DFT results

With PBEsol, we obtain for a freestanding sheet of Ga2SeS a conduction band minimum below the vacuum level of 3.7 eV.

Calculations on the (010) CdK2SbH surface [#11] (film 9.6 angstroms in thickness) with HSEsol yield a conduction band minimum below the vacuum level of 1.8 eV.

With PBEsol, we obtain for the (100) Ba4AsBr5 surface [#71] (film 4.9 angstroms in thickness) a conduction band minimum below the vacuum level of 2.0 eV.

With SOGGA, we obtain for the (110) Al2GeSe surface [#122] (film 10.1 angstroms in thickness) a conduction band minimum below the vacuum level of 4.5 eV.

With HISS, we obtain for a (001)-oriented surface of lutetium vanadate (LuVO4) [#13] (film 10.1 angstroms in thickness) a conduction band minimum below the vacuum level of 4.6 eV.

With PBEsol, we obtain for the (110) Zn2HgS3 surface [#4] (film 7.6 angstroms in thickness) a conduction band minimum below the vacuum level of 4.2 eV.

With LDA+U, we obtain for a sheet of NiBi2F8 a conduction band minimum below the vacuum level of 5.3 eV.

Calculations on the (100) Al2Ga3InN6 surface [#5] (film 9.6 angstroms in thickness) with r2SCAN+D3(BJ) yield a conduction band minimum below the vacuum level of 4.0 eV.